Simulation summary

formula; symmetry; case; method; remark; result; experimental value
Fe9PtNi2 intermetallic; P4/mmm, No. 123; -; PBEsol; -; formation energy per atom 0.02 eV/atom; -
HfPtS4 (hafnium platinum sulfide); P2/m, No. 10; biaxially strained by +1.6% in the (001) plane; PBEsol; doubtful: the k-points may have missed a band edge, or a crossing of bands; conduction-band effective mass 0.45 m_e; -
InAl3As4; R3m; +0.8% biaxial strain in the (0001) plane; PBE; -; conduction-band effective mass 0.06 m_e; -
SnGe2Si3N8; Pm; +1.2% biaxial strain in the (001) plane; PET-OMAD-S (machine-learned potential); -; volume 12.1 Å³/atom; -
ordered GaP0.75Sb0.25; R3m, No. 160; -; GFN1-xTB (tight binding); -; volume 24.0 Å³/atom; -
wurtzite MgO; -; uniaxial strain ε = +1.6% along [11-20]; PBEsol; -; "unit cell dimension a 3.329 Å; lattice parameter c 4.875 Å; mass density 2.846 g/cm^3; avg. NN distance r_NN 1.975 Å; shortest center-to-vertex distance in the O coordination polyhedron 1.975 Å; longest O–neighbour distance in the first coordination sphere 2.001 Å"; unstrained MgO (Fm-3m): density = 3.584 g/cm³ (X-ray diffraction)
PdNi2; Immm; -; PBEsol; -; "density of states within about 0.2 eV of the Fermi energy 1.626 states/eV per atom; Fermi velocity averaged over the Fermi surface 2.471 10⁵ m/s; spin polarization around the Fermi energy -80.62 %; largest local spin magnetic moment μ_spin 0.705 μB"; -
ScNb3 intermetallic; P2/m, No. 10; uniaxial strain ε = -1% along [100]; PBE; doubtful; elastic strain energy 0.410 meV per atom; -
wurtzite InP; -; -; GFN1-xTB (tight binding); -; "isotropic shear modulus μ (Hill approximation) 25.06 GPa; modulus of elasticity (Hill average) 66.93 GPa; elastic stiffness coefficient c11 102.3 GPa; elastic stiffness coefficient c12 53.15 GPa; elastic stiffness coefficient c13 43.21 GPa; elastic stiffness coefficient c33 126.7 GPa"; InP (F-43m): shear modulus = 33 GPa, Young's modulus = 95 GPa (polycrystal)
Sr2LuV2O7 (strontium lutetium vanadium oxide); I4mm, No. 107; -; r2SCAN; -; magnetization M 0.00 μB per atom; -
Ba2PbOsO6 (barium lead osmium oxide); Fm-3m, No. 225; P = 3 GPa; PBE; -; "density of states within about 0.2 eV of the Fermi energy 0.491 states/eV per atom; spin polarization around the Fermi energy 91.20 %; largest local spin magnetic moment μ_spin 1.318 μB"; -
Ge7Sn5; R3; -; GFN1-xTB (tight binding); -; "isotropic shear modulus μ (Hill approximation) 23.28 GPa; modulus of elasticity (Hill average) 62.59 GPa; elastic stiffness coefficient c11 93.86 GPa; elastic stiffness coefficient c12 54.45 GPa; elastic stiffness coefficient c13 43.85 GPa; elastic stiffness coefficient c33 134.4 GPa"; -
ZrSn2PtSe8 (zirconium tin platinum selenide); C2/m, No. 12; strained +4.5% in shear between [001] and [010]; PBEsol; -; "elastic strain energy 2.170 meV per atom; shear stress τ 0.615 GPa"; -
InAlO3; R3c; +2% uniaxial strain along [1-100], other dimensions held; PBEsol; -; "elastic strain energy 4.404 meV per atom; σ (uniaxial, tension positive) 7.094 GPa"; -
CdZn2Se3 (cadmium zinc selenide); P3m1, No. 156; uniaxial strain ε = +1.5% along [11-20]; PBE; -; "orientationally averaged effective hole mass (harmonic average) 0.247 m_e; elastic strain energy 0.991 meV per atom; σ (uniaxial, tension positive) 0.821 GPa"; -
KLi6BiO6; R-3m; +1.5% uniaxial strain along [1-100]; PBE; without LO-TO splitting; highest-frequency Γ mode without LO–TO splitting 547 1/cm; -